The reaction GeCl4(g) + H* → GeCl3* + HCl(g) (exchange with a surface group; the two bonds swap partners) at a surface Si atom on hydrogen-passivated silicon (001) surface with 2×1 periodicity (surface cell area 2.36 nm²) was studied in transition-state theory on rev-vdW-DF2//r2SCAN+rVV10 (remark: not checked against measurements), where its decadic logarithm of the rate per available site in 1/s, from the gas phase over the barrier, at 1 Torr and 400 °C equals -6.1, its decadic logarithm of the rate per available site in 1/s, from the gas phase over the barrier, at 1 Torr and 600 °C equals -4.0, its decadic logarithm of the rate per available site in 1/s, from the gas phase over the barrier, at 1 Torr and 800 °C equals -2.6, its decadic logarithm of the rate per available site in 1/s, from the gas phase over the barrier, at 1 Torr and 1000 °C equals -1.6, its log10 of the surface reaction rate constant in s⁻¹, starting from the adsorbed state, at 400 °C equals 2.9 and its log10 of the surface reaction rate constant in s⁻¹, starting from the adsorbed state, at 600 °C equals 5.3.